Simulation summary

HSE run on Si7C (space group Amm2, no. 38) finished: atomic volume = 17 Å³/atom